Computed values

With DD-PBE0 on HSE06 geometries, we obtain for substitutional Y on the Hf site neighboring the H interstitial in monoclinic HfO2 (P2_1/c, #14) (charge -1, spin 1/2, about C1 symmetry, nucleus: Hf with 7 O at 2.05 to 2.24 Å, 3.54 Å from the atom with the most spin) (remark: hardly checked against measurements for such a metal; this charge is never the stable one; the orbital term is left out, and may be large; the isotropic part lacks core polarization) an isotropic hyperfine coupling constant of ¹⁷⁷Hf of 13.5 MHz and a dipolar ¹⁷⁷Hf hyperfine coupling constant T (A∥ = a_iso + 2T) of -0.39 MHz.